First-principles data

r2SCAN gives the P 2p XPS peak of ordered InAs<sub>0.875</sub>P<sub>0.125</sub> in F-43m (reference: CoP, in space group 62) an E<sub>B</sub> referred to the valence-band maximum (VBM) of 127.85 eV, a core-level shift of -1.65 eV, an initial-state core-level shift of -1.83 eV and a final-state part of the XPS binding energy shift of 0.18 eV.